Calculated properties

* AgAlSeS in I2$_{1}$2$_{1}$2$_{1}$, orthorhombic: DFT-HSE06 (remark: doubtful: it includes the strain energy of another functional's geometry) ΔE$_{mix}$ vs. I-42d AgAlSe$_{2}$ and I-42d AgAlS$_{2}$ 6.099 meV/atom